| Compound | Symmetry | Theory | Result |
|---|---|---|---|
| Rb2Ag2USe4 | C2/m | r2SCAN+rVV10 | zz component of the Rb electric-field-gradient tensor in its principal axis system -2.21 ×10²¹ V/m²; ηQ(Rb) 0.05; magnitude of the Rb quadrupole coupling constant 7.12 MHz; highest Rb NQR frequency 3.56 MHz; zz component of the Ag electric-field-gradient tensor in its principal axis system -1.09 ×10²¹ V/m²; ηQ(Ag) 0.87 |
| Zr2Mn3 | Fdd2 | r²SCAN | zz component of the Zr electric-field-gradient tensor in its principal axis system -2.01 ×10²¹ V/m²; ηQ(Zr) 0.47; magnitude of the Zr quadrupole coupling constant 8.54 MHz; highest Zr NQR frequency 2.46 MHz |
| CaSnGeO5 | C2/c | r²SCAN | zz component of the Ca electric-field-gradient tensor in its principal axis system 5.93 ×10²¹ V/m²; ηQ(Ca) 0.54; magnitude of the Ca quadrupole coupling constant 5.85 MHz; highest Ca NQR frequency 1.22 MHz; zz component of the Sn electric-field-gradient tensor in its principal axis system -15.7 ×10²¹ V/m²; ηQ(Sn) 0.21 |
| Ca4ZrNb3N8 | R-3m | r²SCAN | zz component of the Zr electric-field-gradient tensor in its principal axis system 1.07 ×10²¹ V/m²; ηQ(Zr) 0.00; magnitude of the Zr quadrupole coupling constant 4.57 MHz; highest Zr NQR frequency 1.37 MHz; zz component of the Nb electric-field-gradient tensor in its principal axis system 2.24 ×10²¹ V/m²; ηQ(Nb) 0.66 |